formula, space group, case, theory, result
Ru2B3, P6_3/mmc, (11-28) surface, DFT-r2SCAN, workfunction 4.54 eV
RbLaF4, Pnma, -, DFT-r2SCAN, ΔHf -4.01 eV per atom